Computed values

| crystal | space group | system | method | remark | defect formation enthalpy ΔHf [eV] |
|---|---|---|---|---|---|
| LaRuRhAs₂ (lanthanum ruthenium rhodium arsenide) | I-4m2 | neutral antisite lanthanum on the ruthenium sublattice (La(Ru)), 25-atom cell, from the pure elements | r2SCAN | - | 0.95 |
| Cs₂SnHg₂Te₄ (cesium tin mercury telluride) | P-1 | neutral antisite mercury on the tin sublattice (Hg(Sn)), 36-atom cell, from the pure elements | r2SCAN | doubtful: it includes the strain energy of another functional's geometry | 0.46 |